formula & space group & case & theory & remark & ω$_{max}$(Γ) [cm^-1] \\
\hline
V$_2$MoRh & P4/mmm & - & GGA-PBEsol & without LO-TO splitting & 282 \\
YAgSeS & P3m1 & ε$_{biax}$ = +1% in the (0001) plane, all other strains zero & GGA-PBEsol & without LO-TO splitting & 314 \\